Simulation summary

Ca2Zr3O8 (P-1) by HSE06 => formation energy per atom -3.4 eV/atom
InBO3 (P-62c, hexagonal) by r2SCAN => formation energy per atom -2.2 eV/atom
KLiAu (P4/nmm, tetragonal) by r2SCAN => formation energy per atom -0.3 eV/atom
CeMgV2O8 (C2/m, monoclinic) by HSE06 => formation energy per atom -2.8 eV/atom
Mg2Cr3N5 (Cmc2_1, orthorhombic) by r2SCAN => formation energy per atom -0.8 eV/atom
TaNiRh (Ama2, orthorhombic) by r2SCAN => formation energy per atom -0.4 eV/atom
Ag2V2O7 (C2/c) by r2SCAN+U => formation energy per atom -1.5 eV/atom
MgNb8C6As4 (P2/m, monoclinic) by r2SCAN => formation energy per atom -0.6 eV/atom
InGa5(OH)6F12 (P-1, triclinic), nonmagnetic calculation by r2SCAN => formation energy per atom -2.2 eV/atom
Cs4Zr9N12 (P-3m1, trigonal) by r2SCAN+rVV10 => formation energy per atom -1.6 eV/atom
Nb4Si2S8Cl3F3 (R3m, rhombohedral) by vdW-DF3-opt2 => formation energy per atom -1.5 eV/atom
BaHfN2 (P4/nmm, tetragonal) by r2SCAN => formation energy per atom -1.6 eV/atom
TaSi4N7 (P63mc) by r2SCAN => formation energy per atom -1.1 eV/atom
VO2F (C2/c, monoclinic) by r2SCAN+U+rVV10 => formation energy per atom -2.4 eV/atom
Zr9W3CuC11 (Amm2, orthorhombic), nonmagnetic calculation by r2SCAN => formation energy per atom -0.7 eV/atom
Hf3WC4 (Cmmm, orthorhombic) by r2SCAN => formation energy per atom -0.8 eV/atom
HfMo (Fd-3m, cubic) by r2SCAN => formation energy per atom 0.1 eV/atom
BiNi2ScO6 (R3, rhombohedral) by HSE06 => formation energy per atom -1.7 eV/atom
LiCuMgSiS4 (Pc) by r2SCANh => formation energy per atom -1.1 eV/atom
Ca7Ag16CdTe16 (P2/m, monoclinic) by HSEsol => formation energy per atom -0.8 eV/atom
CuInPb2 (P4/nmm) by r2SCAN => formation energy per atom 0.1 eV/atom
T1-Mo5Si3 by r2SCAN => formation energy per atom -0.4 eV/atom [experiment: formation enthalpy -74.1 kcal/mol (298 K)]
CaBi12BeTe21 (R3) by vdW-DF-cx => formation energy per atom -0.2 eV/atom
ScRhV2O8 (Pnnm, orthorhombic) by r2SCAN+U => formation energy per atom -2.4 eV/atom